Calculated properties

Compound & Space group & System & Method & Remark & Result \\
\hline
molybdenum film growth reaction Mo(C6H6)2(g) + 6 NH3(g) → Mo(s) + 6 HCN(g) + 6 CH4(g) & - & - & RPBE//rev-vdW-DF2 & this method missed its lab check, putting depositions too far uphill & electronic reaction energy ΔEr 3.38 eV; Gibbs free energy change at 200 °C for gaseous reactants and products each at 1 bar -1.32 eV; Gibbs free energy change at 300 °C for gaseous reactants and products each at 1 bar -2.16 eV; Gibbs free energy change at 400 °C for gaseous reactants and products each at 1 bar -2.98 eV \\
AlCl3 adsorbate on the IrAl(110) slab with mixed Al–Ir termination and a pre-existing adlayer of 2.9 PF3 units per nm² & - & supercell area of 1.02 nm² & r2SCAN+rVV10//rev-vdW-DF2 & the same calculation in rev-vdW-DF2 missed its lab check on clean surfaces & binding energy to the surface (negative if bound) -2.40 eV; adsorption energy relative to that on the clean surface (positive = destabilized) -0.11 eV \\
Hf diffusion along the Σ5 (310)[001] symmetric tilt grain boundary in fcc Rh & - & - & r2SCAN & this method missed its lab check & segregation energy, E_seg, with respect to the most stable bulk site in Rh (negative for attraction) -0.65 eV \\
gaseous [AlBr3]2 & - & name: aluminium tribromide dimer & binary-encounter-Bethe (BEB) theory on G0W0 levels//ωB97X-D3(BJ) & this method missed its lab check & σ_max (total electron-impact ionization) 29.5 Å² \\
TaC & Fm-3m & free-standing 0.43 nm diameter [111] nanowire, 10 atoms per repeat, as Ta5C5, 300 K, current along the wire & PBEsol on rescaled r2SCAN geometries & not checked against measurements; partly reconstructed from the ideal cut; very sensitive to the Fermi level; run without spin, though it may be magnetic & G_ball 1.06 G₀; Sharvin conductance per unit area 0.576 ×10¹⁵ S/m²; (G_bal/A)/(G_bal/A)_bulk 0.503; conductivity normalised by its bulk value at the same constant τ 0.357 \\
bare Si(100), with buckled dimers (p(2×2)) & - & one impact of a neutral 50 eV Ar atom, incident at 55° from the normal, on a line that passes 0.80 Å from Si at the top and 1.31 Å from Si 1.4 Å below the top, slab at 0 K & RPBE on r2SCAN geometries & not checked against measurements; not converged with the k-mesh; one trajectory, not a mean & E_final − E_initial (relaxed slab + outgoing species at rest vs. untouched slab + free projectile) 4.63 eV \\
ZrCl2 adsorbed on Al-terminated D023-ZrAl3(110) & - & - & r2SCAN+rVV10//rev-vdW-DF2 & the same calculation in rev-vdW-DF2 missed its lab check & formation energy, ΔE_form, using solid Zr, HCl gas and H2 gas as references -4.27 eV \\
amorphous Ga-Zn oxide (Ga:Zn = 5:1) & - & Ga atom (bonded to 4 O; 2.83 Å from the defect) at an O vacancy holding one H (charge +1; as H on metal; the missing O was bonded to 2 Ga and 1 Zn; nearest metals Ga at 1.6 Å, Zn at 2.3 Å, Ga at 2.8 Å, Ga at 2.8 Å and Ga at 3.2 Å) & r2SCAN & such values missed their lab check; a learned potential made the glass & NQCC C_Q for Ga-71 14.1 MHz; electric-field-gradient (EFG) asymmetry η 0.40 \\
thermal ALD of Pt on Pt(111) from PtF6, then SiH(CH3)3 & - & doses: 10 Pa for 2 s then 100 Pa for 10 s, with 5 s purges & a mean-field microkinetic model on RPBE//rev-vdW-DF2 (worse than guessing on published processes) & this model missed its lab check; saturation is unsure, as dense layers rebuild the surface; no growth of Pt, with solid PtF4 favoured; that may be false, as this functional puts deposition too far uphill & net number of Pt atoms deposited per unit area per cycle at 100 °C -0.044 atoms/nm² \\
amorphous In-Ga-Zn oxide (In:Ga:Zn = 10:1:1) & - & O vacancy holding one H (charge +1) & r2SCAN & not checked against measurements; a learned potential made the glass; with the core hole its sign may differ; some sites aren't minima in HSE06 & scatter (1σ) of the initial-state O 1s binding-energy shift among 21 sites, each averaged over the O within 4 Å of the defect, relative to the same atoms without it 0.07 eV \\
non-crystalline In-Ga oxide of metal composition In:Ga = 1:5 & - & O atom (bonded to 1 In and 3 Ga; to 1 In and 2 Ga without the defect; 3.06 Å from the defect) at an O vacancy (charge +2; the missing O was bonded to 3 Ga; nearest metals Ga at 1.9 Å, Ga at 2.2 Å, Ga at 2.8 Å, Ga at 3.0 Å and Ga at 3.3 Å) & LAK on r2SCAN geometries & such values missed their lab check; a learned potential made the glass; includes a lasting rearrangement of the glass & C_Q(¹⁷O) -2.15 MHz \\
bare Ru(0001) & - & band of the C-H stretch of CH bonded to two C and two Ru (one mode per cell) at the reacting site before the step C5H5* → C5H4* + H* (earlier: Cp is adsorbed alone), 1.0 nm² cell & PBEsol & - & ⟨d⟩ of the stretching bonds 1.101 Å \\
tetragonal TaTiN2 & I4_1/amd & Sb_{Ti}, an ordered alloy & r2SCAN & not checked against measurements & defect formation energy of dissolved Sb, chemical potentials fixed by bulk Sb and bulk Ti 8.18 eV \\
SiGe (F-43m) with Pb on 1.56% of the Si sites (3.7×10²⁰ cm⁻³) & - & ordered alloy, periodic array of neutral dopants, at the undoped r2SCAN lattice, no spin-orbit coupling & r2SCAN & not checked against measurements & conduction-band velocity normalised to the undoped value, after correction for supercell folding, at the energy to which one electron per dopant would fill the band 1; spectral weight of the unfolded conduction band at the level corresponding to one electron per dopant 98 %; Pb character of the conduction band at the Fermi level corresponding to one electron per dopant 1.0 %; percentage contribution of the replaced atom to the undoped conduction band, at the level it would fill to if each dopant gave one electron 0.7 % \\
α-aluminium oxide & - & Mn_{Al}, charge 0, spin 2, about C1 symmetry, nucleus: O with 3 Al at 1.83 to 1.94 Å and 1 Mn at 1.96 Å, 1.96 Å from the atom with the most spin & PBEsol on HSE06 geometries & - & a_iso(¹⁷O) -8.92 MHz; anisotropic part b of the ¹⁷O hyperfine interaction (A∥ = a_iso + 2b) -1.02 MHz; oxygen-17 quadrupole coupling constant (QCC) 2.10 MHz; N↑ − N↓ in the atom's Voronoi cell 0.086 electrons \\
non-crystalline In-Zn oxide of metal composition In:Zn = 5:1 & - & O atom (bonded to 3 In; 3.42 Å from the defect) at an O vacancy holding two H (charge 0; as two H on metals; the missing O was bonded to 3 In; nearest metals In at 1.8 Å, In at 2.2 Å, In at 2.3 Å, In at 3.1 Å and In at 3.3 Å) & r2SCAN & such values missed their lab check; a learned potential made the glass; includes a lasting rearrangement of the glass & C_Q(¹⁷O) 5.00 MHz; electric-field-gradient (EFG) asymmetry η 0.38 \\
Ga replacing Si near the interface of Si3N4 on the polar Al0.25Ga0.75N surfaces & - & 2.8 Å into the amorphous Si3N4 from interface 2, the N face, (000-1), of Al0.25Ga0.75N against Si3N4, at a site bonded to 4 N, Fermi level at the VBM of Al0.25Ga0.75N, against α-Ga and Si & HSE06 & one site in one model; not converged with the cell's size; a hybrid's energy for a metal is a doubtful reference; not checked against measurements & defect formation energy in charge state +1 -1.35 eV; defect formation energy in charge state 0 0.84 eV; defect formation energy in charge state -1 2.33 eV; defect formation energy in charge state -3 11.67 eV \\
ZrSi2 & Cmcm & Pt on Si's site, the lowest of the inequivalent sites & r2SCAN & - & q_Bader(Pt) -1.35 e; magnetic moment on the Pt atom 0 Bohr magnetons; relaxation volume ΔV_rel 1.7 Å^3; minimum Pt-Si distance 2.52 Å; minimum Pt-Zr distance 2.89 Å \\
monoclinic zirconium oxide & P2_1/c & Si_{Zr}–Ti_{Zr} center, charge -1, spin 1/2, about C1 symmetry, nucleus: O with 1 Ti at 2.01 Å and 2 Zr at 2.08 to 2.12 Å, 2.01 Å from the atom with the most spin & HSE06 & - & oxygen-17 hyperfine interaction tensor eigenvalue closest to zero -0.01 MHz; intermediate-magnitude principal value of the ¹⁷O hyperfine tensor 5.39 MHz; largest-magnitude principal value of the ¹⁷O hyperfine tensor 7.67 MHz; core spin-polarisation contribution to A_iso(¹⁷O) -0.36 MHz \\
amorphous HfO2 with a surface OH density of 6.7 nm⁻² & - & Cl atom (bonded to Si, and to Hf of the surface; one of 2 alike) of intact adsorbed SiMeCl3, coverage 0.84 per nm² & r2SCAN+rVV10 & one small patch, and a learned potential made the glass; at best metastable, as a reacted form is lower; a bond of the surface opens & chlorine–silicon bond length 2.34 Å; interatomic distance of the Cl-Hf bond (adsorbate to substrate) 2.76 Å; height above the topmost non-hydrogen atom of the adsorbate-free surface 1.2 Å \\
amorphous In-Ga-Zn oxide (In:Ga:Zn = 1:2:1) & - & Ga atom (neighbours O at 1.85, 1.92 and 1.92 Å; H at 1.53 Å; nearest metal Ga at 2.94 Å; 1.53 Å from the defect) at interstitial H (charge -1; as H on metal; nearest metals Ga at 1.5 Å, Zn at 2.3 Å, Ga at 3.1 Å, Ga at 3.2 Å and Ga at 3.2 Å) & LAK on r2SCAN geometries & such values missed their lab check; a learned potential made the glass; usually not the lowest form at this charge & NQCC C_Q for Ga-71 -34.4 MHz; electric-field-gradient (EFG) asymmetry η 0.65 \\
amorphous In-Zn oxide (In:Zn = 1:5) & - & O atom (bonded to 1 In and 3 Zn; 3.09 Å from the defect) at an O vacancy (charge +2; the missing O was bonded to 2 In and 2 Zn; nearest metals Zn at 2.0 Å, In at 2.4 Å, Zn at 2.6 Å, In at 2.9 Å and Zn at 3.3 Å) & r2SCAN & not checked against measurements; a learned potential made the glass; without the cell's charged background, about 0.2 eV higher per unit of positive charge; with the core hole its sign may differ & ΔEB(O 1s, initial state) with respect to the pristine-film O average 0.68 eV; initial-state chemical shift of the O 1s XPS binding energy from the same atom's defect-free value 0.36 eV \\
non-crystalline In-Ga oxide of metal composition In:Ga = 3:1 & - & O atom (of a hydroxyl; neighbours In at 2.19 Å (which has 6 O), In at 2.26 Å (7 O), In at 2.26 Å (5 O); H at 0.977 Å; 0.98 Å from the defect) at interstitial H (charge -1; as a hydroxyl; nearest metals In at 2.4 Å, Ga at 2.6 Å, In at 2.6 Å, In at 2.7 Å and In at 2.8 Å) & HSE06 on r2SCAN geometries & such values missed their lab check; a learned potential made the glass; it may ionize in a larger cell; metals trap two of the electrons, and in HSE06 such forms are almost never as stable as charge +1 & C_Q(¹⁷O) -5.10 MHz; electric-field-gradient (EFG) asymmetry η 0.76 \\
hydroxyl-terminated hexagonal La2O3(0001) with a surface OH density of 10.0 nm⁻² & - & surface O atom (bonded to 3 La, and to Al of the adsorbate; 0.7 Å below the adsorbate-free surface's top heavy atom) beside the adsorbed product of the step O-AlMe(OiPr)* + H2O → O-Al(OH)(OiPr)* + CH4 (earlier: AlMe2(OiPr) monomer binds at O-H and loses Me as CH4), coverage 0.83 per nm² & HSE06 ΔSCF on r2SCAN+rVV10 geometries & its lab check passed, but had no case like this; one of several forms of this termination; the surface is metastable, as it has a lower form; the substrate's O line converged slowly; the product may have lower forms; a little less sure, as it converged slowly & O 1s BE shift from the substrate signal 0.91 eV \\